Calculated properties

MS-B86bl predicts that a neutral Te antisite on the Sn site (Te_Sn) in HfSnSe2Te2 (space group P-3m1) (pure-element reservoirs, 24-atom supercell) (remark: doubtful: it includes the strain energy of another functional's geometry) has an E_form of 1.12 eV.
r²SCAN predicts that neutral interstitial B (B_i) in Sn4As3S (space group Cmmm) (pure-element reservoirs, 32-atom supercell) has an E_form of 1.69 eV.
GGA-PBEsol gives a neutral Au vacancy (V_Au) (site 2 of 2) in MnAu2 (space group Pnma) (24-atom supercell, Au-rich conditions) an E_form of 1.14 eV.
PET-OMat-S (machine-learned potential) predicts that a neutral Se vacancy (V_Se) (site 3 of 3) in Hf2TaS3Se3 (space group P3m1) (pure-element reservoirs, 36-atom supercell) (remark: doubtful: it includes the strain energy of another functional's geometry) has an E_form of 2.99 eV.
PET-OMat-S (machine-learned potential) gives a neutral Zr vacancy (V_Zr) in Sr2ZrAlO6 (space group Fm-3m) (pure-element reservoirs, 40-atom supercell) an E_form of 15.34 eV.
PET-OMAD-S (machine-learned potential) predicts that a neutral Mg antisite on the Au site (Mg_Au) in CaMg4Au2 (space group P4_2/mnm) (pure-element reservoirs, 28-atom supercell) has an E_form of 1.91 eV.
HSE gives a neutral La vacancy (V_La) in La2Pd3Zn6 (space group P31m) (pure-element reservoirs, 33-atom supercell) (remark: doubtful: it includes the strain energy of another functional's geometry) an E_form of 3.45 eV.
r²SCAN predicts that a neutral Sr vacancy (V_Sr) in SrGeSe3 (space group C2/m) (pure-element reservoirs, 30-atom supercell) has an E_form of 6.20 eV.